First-principles data

r2SCAN run on CaCuIn3 (space group Pnma, #62) finished: ⟨V_Bader⟩(Ca) = 15.6 Å³, ⟨V_Bader⟩(Cu) = 17.6 Å³, ⟨V_Bader⟩(In) = 27.2 Å³
r2SCAN run on Ir2ZrSn (space group P63/mmc, #194) finished: ⟨V_Bader⟩(Zr) = 13.3 Å³, ⟨V_Bader⟩(Ir) = 21.4 Å³, ⟨V_Bader⟩(Sn) = 16.8 Å³